Computed values

At the r²SCAN+rVV10 level, TaTiO₄ (#14) shows a largest atomic spin magnetic moment of 0.693 μ_B. According to mBEEF, a neutral missing nitrogen atom (v(N)) in RbC₂N₂I₃ (#59) (32-atom host supercell) (remark: doubtful: differences from other cells or methods may come from unequal k-meshes, smearings or other settings) has a largest atomic spin magnetic moment of 0.469 μ_B. According to HSE, Mn₈Ta₃Hf (#156) has a largest atomic spin magnetic moment of 3.752 μ_B. At the HISS level, the (001) facet of FeTlBr₄ (#52) (5.1 Å thick film) (remark: not the ground state) shows a largest atomic spin magnetic moment of 4.077 μ_B.